Within DFT (PBEsol), Pt3In (space group #65) is found to have a dimensionless electron–phonon coupling λel-ph of 0.236 and a conduction-electron mean free path at 300 K of 10.61 nm.
Within DFT (PBEsol), TiNbSi4C6 (space group #25) (remark: without LO-TO splitting) is found to have a top zone-centre optical mode of 850 cm⁻¹.